Task: estimate the DFT-HSE06 result for Ta4Ni (I4/m).
Answer: formation energy 0.03 eV/atom

Task: estimate the WC result for VNi3 (P63/mmc) (remark: doubtful: it includes the strain energy of another functional's geometry).
Answer: formation energy -0.25 eV/atom

Q: What does DFT-PBEsol give for PdSn<sub>5</sub>Sb<sub>4</sub> (I4/mmm, tetragonal)?
A: The formation energy is -0.03 eV/atom.

Task: estimate the PET-MAD-S 1.6 (machine-learned potential) result for TaWTiS6 (Cm) (remark: doubtful: it includes the strain energy of another functional's geometry).
Answer: formation energy -1.16 eV/atom

Q: What does MACE-MPA-0 (machine-learned potential) give for FeSeSN<sub>3</sub>Cl<sub>2</sub> (P-1, triclinic) (remark: doubtful: it includes the strain energy of another functional's geometry)?
A: The formation energy is 0.15 eV/atom.

Q: What does SevenNet-0 (machine-learned potential) give for Pt<sub>2</sub>Cu<sub>3</sub>Au<sub>3</sub> (Pm, monoclinic) (Pm order with 43% unlike pairs)?
A: The formation energy is -0.01 eV/atom.

Task: estimate the SevenNet-0 (machine-learned potential) result for Mg<sub>3</sub>Y<sub>4</sub>Co<sub>2</sub> (P2/m, monoclinic).
Answer: formation energy -0.18 eV/atom

Task: estimate the DFT-PBEsol result for HfV<sub>2</sub>C (Cmcm, orthorhombic).
Answer: formation energy -0.37 eV/atom

Task: estimate the rev-vdW-DF2 result for RhSeSO<sub>8</sub> (Cm, monoclinic).
Answer: formation energy -0.84 eV/atom

Task: estimate the DFT-r2SCAN result for V<sub>6</sub>PtAl (Pm-3, cubic).
Answer: formation energy -0.36 eV/atom

Task: estimate the OFR2 result for ReWSe4 (P-3m1) (remark: doubtful: it includes the strain energy of another functional's geometry).
Answer: formation energy -0.36 eV/atom

Task: estimate the SCAN result for Hf<sub>2</sub>CoIn (P4/mmm, tetragonal) (remark: doubtful: it includes the strain energy of another functional's geometry).
Answer: formation energy -0.36 eV/atom

Q: What does DFT-r2SCAN give for Hf<sub>2</sub>PtS<sub>4</sub>Te<sub>2</sub> (P3m1, trigonal) (remark: doubtful: it includes the strain energy of another functional's geometry)?
A: The formation energy is -1.18 eV/atom.

Task: estimate the DFT-HSE06 result for MoAl<sub>5</sub> (P321, trigonal).
Answer: formation energy -0.27 eV/atom

Q: What does vdW-DF2 give for CoAu<sub>2</sub>CuIn<sub>2</sub> (P3m1, trigonal) (remark: doubtful: it includes the strain energy of another functional's geometry)?
A: The formation energy is 0.41 eV/atom.

Q: What does DFT-r2SCAN give for La<sub>6</sub>InSn<sub>2</sub> (P-62m, hexagonal)?
A: The formation energy is -0.63 eV/atom.

Q: What does DFT-PBEsol give for Sc<sub>5</sub>SbTe<sub>4</sub> (Immm, orthorhombic)?
A: The formation energy is -1.14 eV/atom.

Q: What does MACE-MPA-0 (machine-learned potential) give for A15 Nb<sub>3</sub>Ir?
A: The formation energy is -0.42 eV/atom.

Q: What does DFT-r2SCAN give for Li<sub>3</sub>AgI<sub>4</sub> (Amm2, orthorhombic)?
A: The formation energy is -1.24 eV/atom.

Q: What does AM05 give for RhCo<sub>6</sub>Pd (P-6m2, hexagonal) (remark: doubtful: it includes the strain energy of another functional's geometry)?
A: The formation energy is 0.05 eV/atom.

Q: What does PET-OMat-S (machine-learned potential) give for Fe<sub>3</sub>Co<sub>2</sub>PtNi<sub>2</sub> (Fmmm, orthorhombic)?
A: The formation energy is -0.07 eV/atom.

Q: What does DFT-HSE06 give for NbIrCoCu (F-43m, cubic) (remark: doubtful: it includes the strain energy of another functional's geometry)?
A: The formation energy is -0.12 eV/atom.

Q: What does SevenNet-l3i5 (machine-learned potential) give for NpZn3 (Pm-3m) (remark: not the ground state)?
A: The formation energy is 0.28 eV/atom.

Q: What does SevenNet-l3i5 (machine-learned potential) give for Co6InGa3Al2 (Cm)?
A: The formation energy is -0.32 eV/atom.